Simulation summary

Measurements on Fe3C (Pnma) find a saturation magnetisation of 1.5 T. At the r2SCAN meta-GGA level, epsilon carbide (Fe3C) shows a largest atomic moment of 2.31 μB, a magnetisation of 2.00 T, a size of the spin polarisation at Fermi level of 45 % and a lead of parallel spins over the best other order of 27 meV per magnetic atom.

According to r2SCAN meta-GGA, Ca4Fe2O7 (Cmce) has a largest atomic moment of 3.57 μB, a magnetisation of 0.00 T and a lead of parallel spins over the best other order of -307 meV per magnetic atom.

Measurements on TmFe4B (P6/mmm) find a saturation moment per atom of 0.193 μB (CeCo4B type, 4.2 K). At the r2SCAN meta-GGA level, TmFe4B (P6/mmm) (remark: 4f moments left out) shows a largest atomic moment of 2.77 μB, a magnetisation of 1.27 T, a size of the spin polarisation at Fermi level of 8 % and a lead of parallel spins over the best other order of 26 meV per magnetic atom.

According to r2SCAN meta-GGA, Ca7CoPt24O48 (Cmmm) (remark: the magnetic order is undecided) has a largest atomic moment of 2.60 μB, a magnetisation of 0.04 T and a lead of parallel spins over the best other order of 0.0 meV per magnetic atom.

At the r²SCAN+rVV10 level, Co3Al2B2 (Cmmm) shows a largest atomic moment of 0.83 μB, a magnetisation of 0.38 T, a size of the spin polarisation at Fermi level of 6 % and a lead of parallel spins over the best other order of 22 meV per magnetic atom.

According to r2SCAN meta-GGA, Sc5In2Bi2 (Cmce) (remark: the magnetic order is undecided) has a largest atomic moment of 0.15 μB, a magnetisation of 0.04 T, a size of the spin polarisation at Fermi level of 24 % and a lead of parallel spins over the best other order of 1 meV per magnetic atom.

At the r²SCAN+rVV10 level, Mg3Hg12VSe16 (R3m) (remark: the magnetic order is undecided) shows a largest atomic moment of 2.14 μB, a magnetisation of 0.00 T, a size of the spin polarisation at Fermi level of 0.00 % and a lead of parallel spins over the best other order of -3 meV per magnetic atom.

According to r²SCANh, Cr11Si24As (F222) has a largest atomic moment of 0.38 μB and a magnetisation of 0.03 T.

According to rev-vdW-DF2, Ga8TiGe3Br32 (C2/m) (remark: the magnetic order is undecided) has a largest atomic moment of 1.35 μB and a magnetisation of 0.02 T.

According to r²SCAN+U+rVV10, CuMg3Cr8F48 (P-1) (remark: the magnetic order is undecided) has a largest atomic moment of 0.93 μB, a magnetisation of 0.12 T and a lead of parallel spins over the best other order of -8 meV per magnetic atom.

According to r²SCAN+rVV10, Y2RuO6 (P21/c) has a largest atomic moment of 0.99 μB, a magnetisation of 0.00 T and a lead of parallel spins over the best other order of -5 meV per magnetic atom.

At the r2SCAN meta-GGA level, GdCuS2 (P21/c) (remark: the magnetic order is undecided) shows a largest atomic moment of 6.97 μB, a magnetisation of 0.00 T and a lead of parallel spins over the best other order of -1 meV per magnetic atom.